Simulation summary

Experimentally, CoSi2 (Fm-3m) has a work function of 4.62 eV (polycrystal). Within DFT (LDA), the (110) surface of fluorite-type CoSi2 (Fm-3m) (3.8 Å film) is found to have a work function Φ of 4.98 eV.

Within DFT-r2SCAN, N2OTi2Zr(110) surface (I4mm, tetragonal) (6.6 Å film) is found to have a work function Φ of 2.19 eV.

A thin film exposing the (111) face of cobalt (Co) (about 10 Å thick, with Pd for the outermost Co) was studied in vdW-DF, where its work function Φ equals 5.00 eV.

A (110) slab of titanium chromium hydride TiCrH (Amm2, orthorhombic) (7.5 Å film) was studied in DFT-PBEsol (remark: doubtful), where its work function Φ equals 3.60 eV.

In experiments on NbSi2 (P6222), the work function is 4.34 eV. Within DFT-PBE, C11b niobium disilicide(100) surface (6.6 Å film) is found to have a work function Φ of 4.34 eV.

Within DFT-PBEsol, CGe2Si(100) surface (Pmn2_1, orthorhombic) (4.6 Å film) is found to have a work function Φ of 4.86 eV.

Within DFT-PBEsol, the (100) surface of TiVO4 (Cmmm) (6.4 Å film) is found to have a work function Φ of 5.51 eV.

Within r2SCAN+rVV10, a (110) slab of CoRhAl2 intermetallic (P4/mmm, tetragonal) (10.4 Å film) (remark: doubtful) is found to have a work function Φ of 4.90 eV.

A (101) slab of MoCo intermetallic (P4/mmm, tetragonal) (4.3 Å film) was studied in DFT-r2SCAN, where its work function Φ equals 4.89 eV.

A (010) slab of RhCo intermetallic (Amm2, orthorhombic) (7.4 Å film) was studied in DFT-PBEsol, where its work function Φ equals 4.98 eV.

A (100) slab of scandium indium nitride Sc5InN6 (C2/m, monoclinic) (4.8 Å film) was studied in optB88-vdW, where its work function Φ equals 3.73 eV.

The (110) surface of NbMn2Al (Fm-3m) (8.5 Å film) was studied in DFT-PBE, where its work function Φ equals 4.58 eV.